First-principles data

Within DFT-LDA, perovskite SrZrO3 with 4 Ca for Sr in 8 formula units (one quasi-random cell, stress-free, space group Pm, pseudocubic axes a ≤ b ≤ c) (remark: not checked against measurements; the perovskite cell's tilts and polarity may come from its cation order; includes local shifts around the defects) is found to have a mean polar displacement of Zr along a of 0.000 Å, a mean polar displacement of Zr along b of 0.007 Å and a mean polar displacement of Zr along c of 0.007 Å.
perovskite-phase CdZrO$_3$ (SG R3c, σ$_{ij}$ = 0, pseudocubic a ≤ b ≤ c) was studied in r²SCAN+rVV10 (remark: not checked against measurements), where its mean polar displacement of Zr along a equals 0.105 Å, its mean polar displacement of Zr along b equals 0.105 Å, its mean polar displacement of Zr along c equals 0.105 Å and its ionic polarization from formal charges equals 44.4 μC/cm².
RP-phase Sr$_3$Zr$_2$O$_7$ ((001) film at +2% biaxial strain, space group Cmc21, the ideal Ruddlesden-Popper cell's axes a ≤ b) was studied in r²SCAN+rVV10 (remark: not checked against measurements), where its mean polar displacement of Zr along a equals 0.029 Å, its mean polar displacement of Zr along b equals 0.029 Å and its mean polar displacement of Zr along c equals 0.000 Å.
BaZrO$_3$ (perovskite, 8 f.u. cell, 1 Ca in place of Ba) (stress-free, space group Pm, pseudocubic axes a ≤ b ≤ c) was studied in DFT (PBEsol) (remark: not checked against measurements; includes local shifts around the defects), where its mean polar displacement of Zr along a equals 0.000 Å, its mean polar displacement of Zr along b equals 0.045 Å and its mean polar displacement of Zr along c equals 0.024 Å.
Within r²SCAN+rVV10, RP-phase Ca$_3$Zr$_2$O$_7$ ((001) film at -2% biaxial strain, space group Cmc21, the ideal Ruddlesden-Popper cell's axes a ≤ b) (remark: not checked against measurements) is found to have a mean polar displacement of Zr along a of 0.032 Å, a mean polar displacement of Zr along b of 0.032 Å, a mean polar displacement of Zr along c of 0.000 Å and an ionic polarization from formal charges of 12.3 μC/cm².